{"formula": "CuSbTi", "sg": "I4/mmm", "case": "(001) face, film thickness 6.7 Å", "xc": "DFT (r2SCAN)", "mean distance to the nearest neighbour [Å]": 2.726, "distance between the film's outermost nuclei [Å]": 4.265, "shortest distance between two atoms [Å]": 2.697}
{"formula": "silver orthoarsenate", "sg": "P-43n", "case": "substitutional aluminum impurity at the arsenic site (Al_As), 1 out of 4", "xc": "rMS-RPBEl", "density of states within about 0.4 eV of the Fermi level [states/eV per atom]": 0.391}
{"formula": "ordered Mg0.5Hg0.5I", "sg": "R-3m", "xc": "r²SCAN+rVV10", "computed band gap [eV]": 3.12}
{"formula": "ordered Sc0.4In0.4Ga0.2N", "sg": "C2/m", "case": "(100) face, film thickness 4.6 Å", "xc": "PET-OMat-S+D3(BJ) (machine-learned potential)", "surface energy [J/m2]": 2.67}
{"formula": "Mn2SiTa", "sg": "Fm-3m", "case": "substitutional zinc impurity at the silicon site (Zn_Si), 1 out of 8", "xc": "HSE12", "remark": "doubtful: the cells may be in different spin or electronic states, so their differences needn't come from the stated change", "density of states within about 0.4 eV of the Fermi level [states/eV per atom]": 0.171, "largest spin moment on one atom [μB]": 0.975}
{"formula": "ordered Cs1.5Rb0.5S", "sg": "P-4m2", "case": "neutral cesium monovacancy (V_Cs) (site 3 of 3), 24-atom cell, chemical potentials of the pure elements", "xc": "r²SCAN+D3(BJ)", "formation energy [eV]": 3.04}
{"formula": "Fe8RuSi15", "sg": "I4mm", "xc": "DFT-PBEsol", "density of states within about 0.4 eV of the Fermi level [states/eV per atom]": 0.457}
{"formula": "Rb4SSe", "sg": "P4/mmm", "case": "(101) surface, 4.5 Å film", "xc": "hybrid DFT (HSE06)", "electron affinity [eV]": 1.05}
{"formula": "AgC2K", "sg": "P4/mmm", "case": "(110) face, film thickness 6.0 Å", "xc": "hybrid DFT (HSE06)", "electron affinity [eV]": 2.02}
{"formula": "TiMo3N4", "sg": "P63/mmc", "case": "O substituting for N (next to 6 Mo), 1 in 16", "xc": "DFT (LDA)", "density of states within about 0.4 eV of the Fermi level [states/eV per atom]": 0.467}
{"formula": "Br4F2Rb2V", "sg": "I4/mmm", "xc": "DFT-PBEsol", "largest spin moment on one atom [μB]": 0.931}
{"formula": "VMoSi", "sg": "P-62m", "case": "(10-10) surface, 23.0 Å film", "xc": "DFT (r2SCAN)", "mean distance to the nearest neighbour [Å]": 2.461, "distance between the film's outermost nuclei [Å]": 21.33, "shortest distance between two atoms [Å]": 2.348}
{"formula": "BaNCOI", "sg": "Pnma", "case": "(001) surface, 17.7 Å film", "xc": "DFT (LDA)", "remark": "doubtful: it includes the strain energy of another functional's geometry", "surface energy [J/m2]": 0.44}
{"formula": "Zr6NO", "sg": "R-3", "xc": "DFT (LDA)", "density of states within about 0.4 eV of the Fermi level [states/eV per atom]": 0.735}
{"formula": "Sr2MgIn2", "sg": "P4/mbm", "case": "(100) surface, 7.9 Å film", "xc": "r²SCAN+D3(BJ)", "density of states within about 0.2 eV of the Fermi level [states/eV per atom]": 0.727}
{"formula": "AsClSe", "sg": "C2/m", "case": "neutral chlorine-on-selenium antisite defect (Cl_Se), 36-atom cell, chemical potentials of the pure elements", "xc": "HSE06+D3(BJ)", "remark": "doubtful: it includes the strain energy of another functional's geometry", "formation energy [eV]": 0.31}
{"formula": "Ca2Ir4P3Zn", "sg": "P-4m2", "case": "neutral iridium monovacancy (V_Ir) (site 2 of 3), 30-atom cell, chemical potentials of the pure elements", "xc": "DFT-PBEsol", "formation energy [eV]": 1.48}
{"formula": "Ba3NiO4", "sg": "R-3c", "case": "substitutional tin impurity at the nickel site (Sn_Ni), 1 out of 4", "xc": "optB88-vdW", "computed gap between filled and empty levels [eV]": 0.578}
{"formula": "CuGaMg4", "sg": "C2/c", "case": "(001) face, film thickness 9.5 Å", "xc": "r²SCAN+SOC", "density of states within about 0.2 eV of the Fermi level [states/eV per atom]": 0.404}
{"formula": "B2BaSe6Si", "sg": "P1", "case": "neutral selenium monovacancy (V_Se) (site 1 of 6), 30-atom cell, chemical potentials of the pure elements", "xc": "DFT (r2SCAN)", "formation energy [eV]": 2.16}
{"formula": "Al4Cu2Fe", "sg": "R-3m", "case": "(0001) face, film thickness 13.2 Å", "xc": "PBEsol+SOC", "remark": "doubtful", "work function [eV]": 4.25}
{"formula": "Ba2CuGe4Pt3", "sg": "C222", "case": "substitutional aluminum impurity at the platinum site (Al_Pt) (4-fold site), 1 out of 9", "xc": "DFT-PBEsol", "density of states within about 0.4 eV of the Fermi level [states/eV per atom]": 0.484}
{"formula": "S2TeY2", "sg": "Immm", "xc": "hybrid DFT (HSE06)", "computed band gap [eV]": 2.64}
{"formula": "Ir5Ta", "sg": "Cmmm", "xc": "MACE-MPA-0 (machine-learned potential)", "shear modulus (Hill average) [GPa]": 202.9, "Young's modulus (Hill average) [GPa]": 515.2, "Poisson's ratio (Hill average)": 0.270, "longitudinal speed of sound in a polycrystal [km/s]": 5.511, "transverse speed of sound in a polycrystal [km/s]": 3.096, "elastic Debye temperature [K]": 416.5}